* Zn2SeTe (P3m1), +3% biaxial strain in the (0001) plane: PBE+U wavenumber of the lowest-lying optical phonon at the Brillouin zone centre (negative if imaginary) 50.42 cm^-1
* Sc6InAlN8 (Pmmm): PET-OMat-S+D3(BJ) (machine-learned potential) wavenumber of the lowest-lying optical phonon at the Brillouin zone centre (negative if imaginary) 123.5 cm^-1
* Cd4Hg2SeTe5 (P3m1): MACE-MPA-0 (machine-learned potential) wavenumber of the lowest-lying optical phonon at the Brillouin zone centre (negative if imaginary) 16.04 cm^-1
* HgZnS2 (P3m1): Stillinger-Weber (force field) wavenumber of the lowest-lying optical phonon at the Brillouin zone centre (negative if imaginary) 74.45 cm^-1